Calculated properties

DFT-r2SCAN predicts that ordered CoGa0.5Al0.5 [Fm-3m, No. 225] has a C11 of 294 GPa, a C12 of 120 GPa and a C44 of 144 GPa. DFT-r2SCAN predicts that Ca2Ge2Pt [C2/m, No. 12] has a C46 of 10.9 GPa. DFT-r2SCAN predicts that Al2Ni9Ru [P4/mmm, No. 123] has a C11 of 286 GPa, a C12 of 161 GPa, a C13 of 167 GPa, a C33 of 273 GPa, a C44 of 142 GPa and a C66 of 140 GPa. r2SCAN+U gives F6FeIn [P-31c, No. 163] a C11 of 63.3 GPa, a C12 of 20.3 GPa, a C13 of 39.1 GPa, a C33 of 111 GPa, a C44 of 56.6 GPa and a C15 of 7.1 GPa.